Compound & Space group & Case & Method & Result \\
\hline
Hf1 Nb1 O8 Ti2 & Pmmm & -1% biaxial strain in the (100) plane & DFT-PBE & longest distance from Hf to its first shell of neighbours 2.058 Å; strain normal to the (100) plane 0.759 % \\
Hf3 Si5 W4 & Cm & -0.75% biaxial strain in the (001) plane & DFT-PBE & longest distance from Hf to its first shell of neighbours 3.543 Å; strain normal to the (001) plane 0.587 % \\
Hf1 Pt1 S2 Se2 & Pm & -3% uniaxial strain along [010] & PBE+D3(BJ) & longest distance from Hf to its first shell of neighbours 2.703 Å \\
Ti3Hf2C2N3 & Imm2 & +1% biaxial strain in the (001) plane & DFT-r2SCAN & longest distance from Hf to its first shell of neighbours 2.315 Å; strain normal to the (001) plane -0.491 % \\
Hf1 Ni4 Si4 Sr1 & C2/m & +3% biaxial strain in the (010) plane & DFT-PBEsol & longest distance from Hf to its first shell of neighbours 3.162 Å; strain normal to the (010) plane -2.630 % \\
FeB-type HfSi & - & - & DFT-r2SCAN & longest distance from Hf to its first shell of neighbours 2.875 Å \\
Hf4Ti4Si5 & Cmmm & - & DFT-PBE & longest distance from Hf to its first shell of neighbours 3.223 Å \\
HfZrTi2O8 & Pm & -0.8% biaxial strain in the (001) plane & DFT-PBE & longest distance from Hf to its first shell of neighbours 2.108 Å; strain normal to the (001) plane 1.305 % \\
C4 Hf3 Ti1 & Cmmm & - & DFT-PBE & longest distance from Hf to its first shell of neighbours 2.323 Å \\
Hf1 Mo1 O5 & Pm & +3% biaxial strain in the (001) plane & DFT-PBE & longest distance from Hf to its first shell of neighbours 2.369 Å; strain normal to the (001) plane -1.121 % \\
C3 Hf4 N1 & Cmmm & -1.5% uniaxial strain along [100] & DFT-PBEsol & longest distance from Hf to its first shell of neighbours 2.299 Å; mean transverse strain 0.300 % \\
Hf3 N5 Zr2 & C2/m & +1.5% biaxial strain in the (001) plane & DFT-PBE & longest distance from Hf to its first shell of neighbours 2.307 Å; strain normal to the (001) plane -0.963 % \\
Hf1 O4 Si1 & Cmmm & +1.5% uniaxial strain along [001] & DFT-PBE & longest distance from Hf to its first shell of neighbours 2.104 Å; mean transverse strain -0.439 % \\
Hf1 Se4 Zr1 & C2/m & +1.5% biaxial strain in the (100) plane & PBE+D3(BJ) & longest distance from Hf to its first shell of neighbours 2.682 Å; strain normal to the (100) plane -0.600 % \\
Ge1 Hf1 Te4 & Cmc2$_{1}$ & +0.75% biaxial strain in the (010) plane & PBE+D3(BJ) & longest distance from Hf to its first shell of neighbours 3.015 Å; strain normal to the (010) plane -0.664 % \\
Ti2TaHfSi4 & Pmmm & -1% biaxial strain in the (001) plane & DFT-PBEsol & longest distance from Hf to its first shell of neighbours 2.927 Å; strain normal to the (001) plane 1.020 % \\
Pb2HfSnO6 & Pmm2 & +2% biaxial strain in the (010) plane & DFT-r2SCAN & longest distance from Hf to its first shell of neighbours 2.135 Å; strain normal to the (010) plane -1.436 % \\
Fe2 H2 Hf1 Ti1 & Amm2 & +1.6% biaxial strain in the (001) plane & DFT-PBE & longest distance from Hf to its first shell of neighbours 2.362 Å; strain normal to the (001) plane -1.676 % \\
Hf1 O6 Si2 & C222 & - & DFT-PBE & longest distance from Hf to its first shell of neighbours 1.947 Å \\
Hf1 Si4 Ti1 Zr2 & Pm & +1% uniaxial strain along [001] & DFT-PBE & longest distance from Hf to its first shell of neighbours 2.904 Å; mean transverse strain -0.216 % \\
Hf4 Pt1 Si3 & Pm & +4.5% biaxial strain in the (001) plane & DFT-PBE & longest distance from Hf to its first shell of neighbours 3.023 Å; strain normal to the (001) plane -4.504 % \\
Hf1 Nb1 Si4 Ti2 & Pmmm & - & DFT-PBEsol & longest distance from Hf to its first shell of neighbours 2.915 Å \\
monoclinic HfO$_{2}$ & - & -1% biaxial strain in the (100) plane & DFT-PBE & longest distance from Hf to its first shell of neighbours 2.250 Å; strain normal to the (100) plane 0.740 % \\
Al2 Ca1 Hf1 O6 & Imm2 & +2.4% uniaxial strain along [100] & DFT-PBEsol & longest distance from Hf to its first shell of neighbours 2.095 Å; mean transverse strain -0.457 % \\